We ran r2SCAN+rVV10 on the Ta2O5(111) (B-type pentoxide structure)–TiN(001) interface and found that its spacing is 1.88 Å.

When Ta(110) on KBr(001) (rock salt structure) is calculated with r2SCAN+rVV10, the spacing is 3.09 Å.

We ran r2SCAN+rVV10 on the NaCl(001) (rock salt structure)–Ir(111) interface and found that its spacing is 2.71 Å.

We ran r2SCAN+rVV10 on the La2SiO5(−101) (X1 oxyorthosilicate structure)–Sb(0001) interface and found that its spacing is 2.49 Å.

We ran r2SCAN+rVV10 on W(110) on BaF2(110) (fluorite structure) and found that its spacing is 2.28 Å.

We ran r2SCAN+rVV10 on the InTaO4(010) (wolframite structure)–Ir(111) interface and found that its spacing is 2.01 Å.

When Ni(111) on CaSnO3(001) (orthorhombic perovskite structure) is calculated with r2SCAN+rVV10, the spacing is 1.19 Å.

When the Mo2N(100) (anti-anatase structure)–TiN(001) interface is calculated with r2SCAN+rVV10, the spacing is 2.13 Å.

We ran r2SCAN+rVV10 on the PbF2(111) (fluorite structure)–Pd(111) interface and found that its spacing is 2.29 Å.

We ran r2SCAN+rVV10 on Mo(110) on Y2SiO5(001) (X2 oxyorthosilicate structure) and found that its spacing is 2.31 Å.

When the ZrO2(111) (baddeleyite structure)–Cu(001) interface is calculated with r2SCAN+rVV10, the spacing is 1.82 Å.

When the Al2O3(11−20) (corundum structure)–RuAl(110) interface is calculated with r2SCAN+rVV10, the spacing is 1.70 Å.

We ran r2SCAN+rVV10 on the AlF3(10−10) (rhombohedral trifluoride structure)–RuAl(110) interface and found that its spacing is 2.14 Å.

When the Zr-terminated SrZrO3(101) (orthorhombic perovskite structure)–Ir(111) interface is calculated with r2SCAN+rVV10, the spacing is 2.15 Å.

We ran r2SCAN+rVV10 on the NaCl(001) (rock salt structure)–Cu(001) interface and found that its spacing is 2.87 Å.

We ran r2SCAN+rVV10 on the SiO2(111) (α-cristobalite structure)–TiN(001) interface and found that its spacing is 2.04 Å.

We ran r2SCAN+rVV10 on the LiYF4(112) (scheelite structure)–Pt(001) interface and found that its spacing is 1.97 Å.

When the YOF(0001) (rhombohedral oxyfluoride structure)–NiAl(110) interface is calculated with r2SCAN+rVV10, the spacing is 2.07 Å.

We ran r2SCAN+rVV10 on the TiO2(110) (brookite structure)–Rh(111) interface and found that its spacing is 1.65 Å.

When the InTaO4(010) (wolframite structure)–Rh(111) interface is calculated with r2SCAN+rVV10, the spacing is 2.13 Å.

We ran r2SCAN+rVV10 on the BaSO4(001) (baryte structure)–Bi(0001) interface and found that its spacing is 2.65 Å.

We ran r2SCAN+rVV10 on Nb(110) on NaCl(001) (rock salt structure) and found that its spacing is 2.98 Å.

We ran r2SCAN+rVV10 on the LaScO3(001) (orthorhombic perovskite structure)–RuAl(110) interface and found that its spacing is 2.19 Å.

We ran r2SCAN+rVV10 on the BaO(110) (rock salt structure)–Bi(0001) interface and found that its spacing is 2.35 Å.